First-principles data

At the HSE06 level, N(O) in zinc oxide (ZnO) (charge +2, spin 1/2, about Cs symmetry, nucleus: Zn with 4 O at 1.97 to 1.99 Å, 5.01 Å from the atom with the most spin, mean of 2 alike) (remark: this charge is never the stable one) shows a CQ(⁶⁷Zn) of 3.14 MHz, an electric field gradient asymmetry parameter of 0.65 and a spin-up minus spin-down electron count in the atom's Voronoi cell of 0.001 electrons.
At the r2SCAN on HSE06 geometries level, Ga(i) in monoclinic IGZO (InGaZnO4) (#10) (Ga and Zn ordered in rows, charge +2, spin 1/2, about Cs symmetry, nucleus: Zn with 5 O at 1.93 to 2.14 Å, 4.81 Å from the atom with the most spin, mean of 2 alike) (remark: this charge is never the stable one; the sign means little, as η is near 1) shows a CQ(⁶⁷Zn) of 17.7 MHz.
At the HSE06 level, the Vac(Si)-Zn(Si) complex in silicon (Si) (charge -1, spin 1/2, about Cs symmetry, nucleus: Zn with 6 Si at 2.72 to 2.78 Å, part of the defect, 2.78 Å from the atom with the most spin) shows a CQ(⁶⁷Zn) of -4.07 MHz, an electric field gradient asymmetry parameter of 0.33, a spin-up minus spin-down electron count in the atom's Voronoi cell of 0.004 electrons, a s-orbital spin population in the atom's PAW sphere of -0.011 electrons, an atomic p spin population ρp (PAW sphere) of -0.011 electrons and a Nd↑ − Nd↓ in the atom's PAW sphere of 0.022 electrons.